rev-vdW-DF2 run on Rh(PF3) on P-precovered Rh(111) (6.0 P/nm²), 1.01 nm² cell (remark: this method missed its lab check on clean surfaces) finished: formation energy relative to Rh(s), HF(g), PH3(g) and H2(g) = -2.77 eV
GGA-PBEsol run on amorphous SiO2 with 4.1 OH per nm², band of the symmetric Si-C stretch of CH3 bonded to Si (mixed with the motion of the slab's own bonds; symmetric Si-O stretch of O bonded to two Si; one mode per cell) at the reacting site after the step O-H* + SiMe3(NMe2) → O-SiMe2(NMe2)* + CH4, 1.5 nm² cell (remark: one small patch, and a learned potential made the glass; the product may have lower forms) finished: mean bond length ⟨r⟩ of the stretching bonds = 1.857 Å
PBEsol on r2SCAN+rVV10 geometries run on freestanding HfO2 membrane with (001) faces and 6 cation layers, derived from the antipolar orthorhombic Pbca polymorph, indexed on a 10.0 × 5.2 × 5.0 Å cell, at -3% biaxial strain, bare (remark: not checked against measurements; it may have no barrier to the lower form; only metastable) finished: surface formation energy (mean of both faces, relative to the equally strained crystal) = 1.85 J/m^2, formation energy from unstrained monoclinic (P21/c) bulk = 610.5 meV per cation, vacuum-level difference ΔE_vac between the two sides (absolute value) = 0.00 eV
r2SCAN meta-GGA run on H_i close to the Si(001)–HfSiO4 boundary, 0.1 Å into the Si from interface 2, the lower (001) face of Si against HfSiO4, bonded to 1 O at charge +1, bonded to 1 Si at charge -1 (remark: one site in one model; its rebonding leaves an atom further out short of a bond; the same calculation in HSE06 missed its lab check) finished: U_eff = E(q+1) + E(q−1) − 2E(q) at q = 0 = -0.31 eV
DD-PBE0 on HSE06 geometries run on hafnium zirconate (space group Pc), defect pair of a substitutional aluminum impurity at the zirconium site and a substitutional nitrogen impurity at the oxygen site, polar orthorhombic phase, Hf and Zr in alternate (001) planes, charge -1, spin 1/2, on the O site with 1 Hf and 2 Zr at a mean 2.11 Å, about C1 symmetry, nucleus: Zr with 6 O at 2.02 to 2.35 Å and 1 N at 2.25 Å, 2.25 Å from the atom with the most spin finished: CQ(⁹¹Zr) = 26.0 MHz, Voronoi spin population of the atom = -0.008 electrons
rev-vdW-DF2 on r2SCAN+rVV10 geometries run on Br-graphene system (single atom, defect-free sheet, no substrate) (remark: barely checked against measurements; may not be converged) finished: atomic binding energy at the strongest binding site (free-atom reference, exothermic positive) = 0.86 eV, adsorption energy vs ½ Br2 at the lowest-energy site = 0.37 eV
optB88-vdW//rev-vdW-DF2 run on the reaction SiBr3N(CH3)2* → SiBr2N(CH3)2* + Br* on Si/Ti-terminated C54-TiSi2(131) (axes a < b < c) (remark: the same calculation in rev-vdW-DF2 missed its lab check; no saddle was found on the path) finished: E_max(proposed path) − E(adsorbed reactant) = 0.07 eV, peak energy of the proposed reaction pathway with respect to the gaseous reactant = -1.42 eV
GGA-PBEsol run on calcium- and silicon-codoped wurtzite Al0.67Sc0.33N, with 2.08% and 2.08% of cation sites occupied, respectively, stress-free, one quasi-random Al30Sc16SiCaN48 cell, uniform polarization reversal through the layered hexagonal structure (remark: not checked against measurements) finished: energy barrier to polarisation reversal, ΔEb = 63.9 meV per formula unit, energy difference between the reversed and initial states at fixed dopant positions = 9.5 meV per formula unit, c-axis spontaneous polarization, half the polarization change on switching = 108.6 μC cm⁻²
transition-state theory on RPBE run on single In adatom at a close-packed step of fcc Co(100) (remark: the same calculation in r2SCAN+rVV10 missed its lab check on barriers) finished: rate constant k(25 °C) per path for descent of the step by hopping = 5.9e+06 s⁻¹, rate constant k(100 °C) per path for descent of the step by hopping = 7.6e+07 s⁻¹, rate constant k(250 °C) per path for descent of the step by hopping = 1.4e+09 s⁻¹, rate constant k(400 °C) per path for descent of the step by hopping = 7.2e+09 s⁻¹
CCSD(T)//ωB97X-D3(BJ) run on the gas-phase dissociative electron attachment e⁻ + 4-MeOC6H4NH2 → C6H6N⁻ (SMILES Nc1cc[c]cc1) + OCH3, parent molecule: 4-methoxyaniline (remark: not checked against measurements) finished: thermochemical threshold at 0 K = 3.26 eV
HSE06 on r2SCAN+rVV10 geometries run on 6-layer stack of BN in Ab Bc Ab Bc Ca Bc stacking, sites lettered from the bottom, anions in capitals (remark: not checked against measurements) finished: energy of the valence band top at K measured from the vacuum level above = -6.504 eV, fraction of the VBM state localized on layer 1 from the bottom = 98 %, fraction of the VBM state localized on layer 2 from the bottom = 0.00 %, fraction of the VBM state localized on layer 3 from the bottom = 2 %, fraction of the VBM state localized on layer 4 from the bottom = 0.00 %, fraction of the VBM state localized on layer 5 from the bottom = 0.00 %
transition-state theory on r2SCAN+rVV10 run on Ge(111) with one F on each top Ge atom, etch step (*Ge)3GeF + H2O(g) → (*Ge)3Ge(OH) + HF(g) (H2O replacing F), 1.25 nm² cell (remark: this method missed its lab check on barriers) finished: log10 of the rate per vacant site in s⁻¹ for barrier crossing from the gas phase, 1 Torr and 25 °C = 0.0, log10 of the rate per vacant site in s⁻¹ for barrier crossing from the gas phase, 1 Torr and 250 °C = 0.8, log10 of the rate per vacant site in s⁻¹ for barrier crossing from the gas phase, 1 Torr and 600 °C = 1.3, log10 of the first-order rate constant in s⁻¹ for reaction of the adsorbed reactant at 25 °C = 1.5, log10 of the first-order rate constant in s⁻¹ for reaction of the adsorbed reactant at 250 °C = 5.9, log10 of the first-order rate constant in s⁻¹ for reaction of the adsorbed reactant at 600 °C = 8.2